First-principles data

Formula	Space group	System	Theory	Result
CsKCdO₂	C2/m, #12	-	HSE06	crystallographic density Dx 4.723 g cm⁻³; mean nearest-neighbor separation 2.416 Å; cell parameter a 14.66 Å; unit-cell parameter b 3.880 Å; cell parameter along the c axis 10.05 Å; lattice angle β of the conventional cell 128.9 deg
ordered Mg₀.₅Cd₀.₅O	R3̄m, #166	-	PET-OMAD-S (machine-learned potential)	directionally averaged lattice thermal conductivity κL at 300 K 7.639 W m-1 K-1; κL perpendicular to c at 300 K 8.035 W m-1 K-1; κph ∥ c at 300 K 6.848 W m-1 K-1; Tr(κL)/3 at 300 K with zero isotopic mass variance 7.810 W m-1 K-1
ordered K₀.₅Na₀.₅TlCl₂	P2/m, #10	-	mBEEF	mh* (harmonic average over directions) 1.227 m_e
La₂FeZnO₆	R3̄, #148	at 20 GPa	r²SCAN	net magnetization 0.40 μB per atom